First-principles data

Ru4 adsorbed on NH₂-terminated α-cristobalite SiO₂(101) with 4.9 groups per nm², most stable structure located, not reacted with the substrate
functional: rev-vdW-DF2
remark: the same calculation in r2SCAN+rVV10 missed its lab check; may include a change of the surface itself; the surface is metastable, as it has a lower form; the flat form isn't level
formation energy per atom with respect to bulk metal: 3.38 eV
cluster binding energy per atom with respect to atoms in vacuum (> 0 if bound): 3.78 eV
binding energy relative to separate adsorbed clusters of 2 and 2 atoms (positive if bound): 3.19 eV

a 2-atom Mo cluster on a free monolayer of MoS2, with one top S in 16 missing, lowest form found, unreacted with the surface
functional: rev-vdW-DF2
remark: the same calculation in r2SCAN+rVV10 missed its lab check; rests on an intact structure that is metastable against reacting with the surface; the flat form isn't level
formation energy per atom with respect to bulk metal: 2.33 eV
cluster binding energy per atom with respect to atoms in vacuum (> 0 if bound): 4.43 eV

Cu_6 on Si(111) terminated with 1 ML CH₃, counted as one CH₃ per top Si atom, most stable structure located, not reacted with the substrate
functional: r²SCAN+rVV10
remark: this method missed its lab check
formation energy per atom with respect to bulk metal: 1.88 eV
cluster binding energy per atom with respect to atoms in vacuum (> 0 if bound): 2.25 eV
binding energy relative to separate adsorbed clusters of 4 and 2 atoms (positive if bound): 2.70 eV
binding energy relative to separate adsorbed clusters of 3 and 3 atoms (positive if bound): 3.58 eV

3-atom Au cluster on Ru(0001), with a full layer of H in fcc hollows, most stable structure located, not reacted with the substrate
functional: GGA-PBEsol
remark: the same calculation in r2SCAN+rVV10 missed its lab check
formation energy per atom with respect to bulk metal: 0.91 eV
cluster binding energy per atom with respect to atoms in vacuum (> 0 if bound): 2.82 eV